Simulation summary

Task: estimate the SevenNet-l3i5 (machine-learned potential) result for TiMnFe2Ir2Al2 (space group P-4m2).
Answer: bulk elastic modulus 243 GPa